DFT results

## BaCu intermetallic (R-3m)
r2SCAN+rVV10 results
total magnetic moment per atom: 0.0 μ_B/atom